When monoclinic RhCoCu4Al6 (P2/m) is calculated with DFT (PBEsol), the average Rh-site bond length (12 nearest neighbors) is 2.631 Å.